Calculated properties

| Formula | Symmetry | Functional | Result |
|---|---|---|---|
| CoNbTe2 | #64 | r2SCAN+rVV10 | unsigned on-site spin magnetic moment (Co, w/ SOC) 1.17 Bohr magnetons |
| Nb3MoTe8 | #6 | r2SCAN+rVV10 | unsigned on-site spin magnetic moment (Mo, w/ SOC) 0.35 Bohr magnetons |
| ZnCoIrO6 | P-31c | r2SCAN+U | unsigned on-site spin magnetic moment (Ir, w/ SOC) 0.52 Bohr magnetons |
| Cs2ReO2S2 | #15 | r2SCAN+rVV10 | unsigned on-site spin magnetic moment (Re, w/ SOC) 0.25 Bohr magnetons |
| Na2CeHfTe4 | #10 | r2SCAN+rVV10 | unsigned on-site spin magnetic moment (Ce, w/ SOC) 1.07 Bohr magnetons; unsigned on-site spin magnetic moment (Hf, w/ SOC) 0.24 Bohr magnetons |
| Rb2TlMnCl6 | P-1 | r2SCAN+U+rVV10 | unsigned on-site spin magnetic moment (Mn, w/ SOC) 4.31 Bohr magnetons |
| La5Ge2Bi | #140 | r²SCAN | unsigned on-site spin magnetic moment (La, w/ SOC) 0.27 Bohr magnetons; total spin magnetization with SOC 3.75 μB per formula unit |
| HfCo4Zn | #216 | r²SCAN | unsigned on-site spin magnetic moment (Hf, w/ SOC) 0.34 Bohr magnetons; unsigned on-site spin magnetic moment (Co, w/ SOC) 1.59 Bohr magnetons; total spin magnetization with SOC 5.28 μB per formula unit |
| Hf5Co4In | #123 | r²SCAN | unsigned on-site spin magnetic moment (Co, w/ SOC) 1.46 Bohr magnetons |
| CsLiPuO3 | #11 | r²SCAN | unsigned on-site spin magnetic moment (Pu, w/ SOC) 3.33 Bohr magnetons; total spin magnetization with SOC 3.86 μB per formula unit |
| Pu3MgAu4 | #47 | r²SCAN | unsigned on-site spin magnetic moment (Pu, w/ SOC) 5.09 Bohr magnetons |
| Fe5RhIr2 | #139 | r²SCAN | unsigned on-site spin magnetic moment (Rh, w/ SOC) 1.11 Bohr magnetons; unsigned on-site spin magnetic moment (Ir, w/ SOC) 0.89 Bohr magnetons; total spin magnetization with SOC 18.45 μB per formula unit |